Calculated properties

According to DFT-r2SCAN, Ca5Mg4Zn (#123) has a reflectance at 450 nm of 57 %, a reflectance at 550 nm of 59 %, a reflectance at 633 nm of 59 % and a reflectance at 650 nm of 59 %.
According to DFT-r2SCAN, Y4NiS3 (#13) has a reflectance at 450 nm of 28 %, a reflectance at 550 nm of 34 %, a reflectance at 633 nm of 35 % and a reflectance at 650 nm of 35 %.
At the DFT-r2SCAN level, MgHf2Ir3 (#123) shows a reflectance at 450 nm of 44 %, a reflectance at 550 nm of 51 %, a reflectance at 633 nm of 58 % and a reflectance at 650 nm of 58 %.
According to DFT-r2SCAN, Sr2CuGe2Si (Fmmm) has a reflectance at 450 nm of 45 %, a reflectance at 550 nm of 43 %, a reflectance at 633 nm of 42 % and a reflectance at 650 nm of 41 %.
At the DFT-r2SCAN level, Pd8ZnSb2 (#12) shows a reflectance at 450 nm of 52 %, a reflectance at 550 nm of 57 %, a reflectance at 633 nm of 58 % and a reflectance at 650 nm of 58 %.
According to DFT-r2SCAN, URh3B (#221) has a reflectance at 450 nm of 52 %, a reflectance at 550 nm of 47 %, a reflectance at 633 nm of 53 % and a reflectance at 650 nm of 54 %.
According to DFT-r2SCAN, ZrRh2Ag (#123) has a reflectance at 450 nm of 64 %, a reflectance at 550 nm of 60 %, a reflectance at 633 nm of 55 % and a reflectance at 650 nm of 54 %.
At the DFT-r2SCAN level, Pd5AgS (P4/mmm) shows a reflectance at 450 nm of 54 %, a reflectance at 550 nm of 55 %, a reflectance at 633 nm of 57 % and a reflectance at 650 nm of 58 %.
According to DFT-r2SCAN, Pd8SnTe2 (#12) has a reflectance at 450 nm of 53 %, a reflectance at 550 nm of 59 %, a reflectance at 633 nm of 63 % and a reflectance at 650 nm of 63 %.
According to r²SCAN+rVV10, Ta2IrSe6 (C2/m) has a reflectance at 450 nm of 37 %, a reflectance at 550 nm of 33 %, a reflectance at 633 nm of 32 % and a reflectance at 650 nm of 32 %.
At the DFT-r2SCAN level, Li3Pt2P (#141) shows a reflectance at 450 nm of 55 %, a reflectance at 550 nm of 52 %, a reflectance at 633 nm of 49 % and a reflectance at 650 nm of 48 %.
According to DFT-r2SCAN, ZrNiPtAl (#216) has a reflectance at 450 nm of 41 %, a reflectance at 550 nm of 47 %, a reflectance at 633 nm of 42 % and a reflectance at 650 nm of 40 %.